* a single W adatom on Ta(110) under 3% of biaxial tension: RPBE (remark: not checked against measurements) lowest hopping diffusion barrier 0.882 eV
* single adatom of V on a one-layer-thick WS2 sheet: DFT-PBEsol (remark: the same calculation in r2SCAN+rVV10 missed its lab check on barriers; a closer site of lower spin may have been missed) lowest hopping diffusion barrier 0.782 eV
* a single Sn adatom on monolayer 1T-ZrS2: r2SCAN+rVV10 (remark: this method missed its lab check on barriers; may depend on the cell and k-mesh) lowest hopping diffusion barrier 0.455 eV
* lone rhodium adatom on a hexagonal BN monolayer: DFT-PBEsol (remark: the same calculation in r2SCAN+rVV10 missed its lab check on barriers) lowest hopping diffusion barrier 0.078 eV